Calculations on half-Heusler TiRhBi with r2SCAN yield an elastic constant (C11) of 202 GPa, an elastic constant (C12) of 106 GPa and an elastic constant (C44) of 44.5 GPa.
With r2SCAN, we obtain for Na2PdSe2 (space group Cmc21) an elastic constant (C11) of 103 GPa, an elastic constant (C12) of 22.8 GPa, an elastic constant (C13) of 20.5 GPa, an elastic constant (C22) of 49.3 GPa, an elastic constant (C23) of 26.6 GPa and an elastic constant (C33) of 46.8 GPa.
With r2SCAN, we obtain for Hg2CdZnS4 (space group I-42m) an elastic constant (C11) of 78.9 GPa, an elastic constant (C12) of 56.9 GPa, an elastic constant (C13) of 56.6 GPa, an elastic constant (C33) of 76.8 GPa, an elastic constant (C44) of 27.0 GPa and an elastic constant (C66) of 28.3 GPa.
Calculations on orthorhombic GaAsO4 (gallium orthoarsenate) (space group C2221) with r2SCAN yield an elastic constant (C11) of 31.0 GPa, an elastic constant (C12) of 13.7 GPa, an elastic constant (C13) of 8.6 GPa, an elastic constant (C22) of 33.2 GPa, an elastic constant (C23) of 10.6 GPa and an elastic constant (C33) of 37.6 GPa.
With r2SCAN, we obtain for tetragonal ordered In0.5Al0.5P (space group I-42d) an elastic constant (C11) of 117 GPa, an elastic constant (C12) of 60.3 GPa, an elastic constant (C13) of 60.8 GPa, an elastic constant (C33) of 117 GPa, an elastic constant (C44) of 55.8 GPa and an elastic constant (C66) of 55.6 GPa.
With r2SCAN, we obtain for orthorhombic AgPtAsS2 (space group Cmc21) an elastic constant (C11) of 151 GPa, an elastic constant (C12) of 85.1 GPa, an elastic constant (C13) of 54.5 GPa, an elastic constant (C22) of 153 GPa, an elastic constant (C23) of 67.1 GPa and an elastic constant (C33) of 206 GPa.
With r2SCAN, we obtain for Ba3Si6O9N4 (space group P3) an elastic constant (C11) of 209 GPa, an elastic constant (C12) of 62.0 GPa, an elastic constant (C13) of 51.0 GPa, an elastic constant (C33) of 124 GPa, an elastic constant (C44) of 51.4 GPa and an elastic constant (C14) of 8.3 GPa.
With r2SCAN, we obtain for cubic ScAuGe (space group F-43m) an elastic constant (C11) of 147 GPa, an elastic constant (C12) of 89.0 GPa and an elastic constant (C44) of 62.2 GPa.
With r2SCAN, we obtain for Ti3Pt4Bi2Sb2 (space group I-42m) an elastic constant (C11) of 172 GPa, an elastic constant (C12) of 105 GPa, an elastic constant (C13) of 101 GPa, an elastic constant (C33) of 166 GPa, an elastic constant (C44) of 51.6 GPa and an elastic constant (C66) of 58.9 GPa.
Calculations on rhombohedral GaSb3(PO4)6 (space group R3) with r2SCAN yield an elastic constant (C11) of 139 GPa, an elastic constant (C12) of 18.4 GPa, an elastic constant (C13) of 53.6 GPa, an elastic constant (C33) of 119 GPa, an elastic constant (C44) of 58.4 GPa and an elastic constant (C14) of -7.9 GPa.
Calculations on orthorhombic HfO2 (hafnium dioxide) (space group Pca21) with r2SCAN yield an elastic constant (C44) of 97.4 GPa, an elastic constant (C55) of 94.0 GPa and an elastic constant (C66) of 137 GPa.
With r2SCAN, we obtain for orthorhombic Cu2CdSiSe4 (space group Pmn21) an elastic constant (C44) of 21.4 GPa, an elastic constant (C55) of 22.7 GPa and an elastic constant (C66) of 24.3 GPa.
Calculations on orthorhombic Al2Sn2S5 (space group Pna21) with r2SCAN yield an elastic constant (C11) of 57.8 GPa, an elastic constant (C12) of 7.6 GPa, an elastic constant (C13) of 14.8 GPa, an elastic constant (C22) of 48.6 GPa, an elastic constant (C23) of 18.7 GPa and an elastic constant (C33) of 50.6 GPa.
With r2SCAN, we obtain for NbCoSn (space group F-43m) an elastic constant (C11) of 318 GPa, an elastic constant (C12) of 95.1 GPa and an elastic constant (C44) of 71.7 GPa.
In experiments on TeO2 (P41212), the C11 is 56.12 GPa (tetragonal, single crystal, 298 K), the C12 is 51.6 GPa (paratellurite, single crystal, 293 K), the C13 is 22 GPa (paratellurite, single crystal, constant electric field), the C33 is 105.1 GPa (paratellurite, single crystal), the C44 is 26.5 GPa (tetragonal, single crystal, 298 K) and the C66 is 66 GPa (tetragonal, single crystal). With r2SCAN, we obtain for alpha-tellurium dioxide an elastic constant (C11) of 51.8 GPa, an elastic constant (C12) of 47.2 GPa, an elastic constant (C13) of 18.3 GPa, an elastic constant (C33) of 89.8 GPa, an elastic constant (C44) of 26.4 GPa and an elastic constant (C66) of 60.6 GPa.
Calculations on monoclinic ZnBeTe2 (space group Cm) with r²SCAN+rVV10 and r²SCAN yield an elastic constant (C44) of 38.1 GPa, an elastic constant (C55) of 33.5 GPa, an elastic constant (C66) of 25.7 GPa, an elastic constant (C15) of 3.1 GPa, an elastic constant (C25) of 7.4 GPa and an elastic constant (C35) of -11.0 GPa.
Calculations on C5H11KO8S (space group P21) with r²SCAN+rVV10 and r²SCAN yield an elastic constant (C44) of 6.2 GPa, an elastic constant (C55) of 11.5 GPa, an elastic constant (C66) of 11.6 GPa, an elastic constant (C15) of -0.7 GPa, an elastic constant (C25) of -4.0 GPa and an elastic constant (C35) of -3.1 GPa.
Calculations on rhombohedral ZnIn4P4S (space group R3m) with r²SCAN+rVV10 and r²SCAN yield an elastic constant (C11) of 122 GPa, an elastic constant (C12) of 48.9 GPa, an elastic constant (C13) of 40.9 GPa, an elastic constant (C33) of 130 GPa, an elastic constant (C44) of 28.3 GPa and an elastic constant (C14) of -10.9 GPa.
Calculations on tetragonal Ca4Al6O12(SO4) (C4A3$) (space group I-4) with r2SCAN yield an elastic constant (C11) of 109 GPa, an elastic constant (C12) of 57.8 GPa, an elastic constant (C13) of 62.8 GPa, an elastic constant (C33) of 109 GPa, an elastic constant (C44) of 43.1 GPa and an elastic constant (C66) of 43.4 GPa.
With r²SCAN+rVV10 and r²SCAN, we obtain for Tl2HgSnTe4 (space group I-42m) an elastic constant (C11) of 39.6 GPa, an elastic constant (C12) of 19.5 GPa, an elastic constant (C13) of 17.4 GPa, an elastic constant (C33) of 56.7 GPa, an elastic constant (C44) of 15.8 GPa and an elastic constant (C66) of 15.7 GPa.
With r2SCAN, we obtain for orthorhombic CdSeO4 (cadmium selenate) (space group Pmn21) an elastic constant (C44) of 37.2 GPa, an elastic constant (C55) of 20.7 GPa and an elastic constant (C66) of 19.6 GPa.
Calculations on monoclinic AgZnInSe3 (space group Cm) with r²SCAN+rVV10 and r²SCAN yield an elastic constant (C44) of 20.5 GPa, an elastic constant (C55) of 17.7 GPa, an elastic constant (C66) of 11.6 GPa, an elastic constant (C15) of -1.6 GPa, an elastic constant (C25) of -5.1 GPa and an elastic constant (C35) of 7.0 GPa.
Calculations on tetragonal MnPtHfO6 (space group P42nm) with r²SCAN+U and HSE06 yield an elastic constant (C11) of 284 GPa, an elastic constant (C12) of 226 GPa, an elastic constant (C13) of 174 GPa, an elastic constant (C33) of 434 GPa, an elastic constant (C44) of 102 GPa and an elastic constant (C66) of 225 GPa.
With r²SCAN+rVV10 and PBEsol+U, we obtain for monoclinic ZnMnGa4Se8 (space group C2) an elastic constant (C46) of 0.0 GPa.